## amorphous phase of InGaZnO₄ (270 K/ps quench), In atom (bonded to 6 O; 3.80 Å from the defect) at an O vacancy (charge +2; the missing O was bonded to 1 In, 2 Ga and 1 Zn; nearest metals Ga at 2.1 Å, In at 2.2 Å, Ga at 2.3 Å, Zn at 2.4 Å and Ga at 3.6 Å)
LAK on r²SCAN geometries results
remark: such values missed their lab check, which had only other elements; a learned potential made the glass
quadrupole coupling C_Q of ¹¹⁵In: -254 MHz